With r2SCAN, we obtain for Zr2Cu7 (C2/m) a bulk modulus K of 152 GPa.
With r2SCAN, we obtain for Ni$_3$Sc$_2$Si$_4$ (Cmce) a bulk modulus K of 158 GPa.
Calculations on Ca$_4$SrO$_5$ (R-3m) with r2SCAN yield a bulk modulus K of 111 GPa.
Calculations on HgSO$_4$·H$_2$O (Pna2$_1$) with r²SCAN+rVV10 yield a bulk modulus K of 56 GPa.
With r²SCAN+U, we obtain for Fe$_5$SiO$_8$ (R3m) a bulk modulus K of 184 GPa.
Calculations on V$_3$MgO$_8$ (P1) with r2SCAN yield a bulk modulus K of 144 GPa.
With r2SCAN, we obtain for scheelite-type strontium molybdate a bulk modulus K of 73 GPa. In the lab, SrMoO4 (I41/a) shows a bulk modulus of 73 GPa.
With PBEsol, we obtain for Al$_5$CoMn (P4/mmm) a bulk modulus K of 109 GPa.
With r2SCAN, we obtain for Al$_2$Na$_2$TeS$_3$ (Fmm2) a bulk modulus K of 26 GPa.
With r2SCAN, we obtain for Fe$_2$NaK$_3$O$_8$ (P-3m1) a bulk modulus K of 35 GPa.
With r2SCAN, we obtain for BaPtH6 (R-3m) a bulk modulus K of 35 GPa.
Calculations on RuSr$_3$O$_6$ (R-3) with r2SCAN yield a bulk modulus K of 99 GPa.
With r²SCAN+rVV10, we obtain for Ca$_2$Si$_5$N$_8$ (Cc) a bulk modulus K of 177 GPa.
Calculations on AlGeTe (R-3m) with r²SCAN+rVV10 yield a bulk modulus K of 32 GPa.
Calculations on CuGeAsTe (R3m) with r²SCAN+rVV10 yield a bulk modulus K of 66 GPa.
With r²SCAN+U, we obtain for Ca2VO3 (Immm) a bulk modulus K of 120 GPa.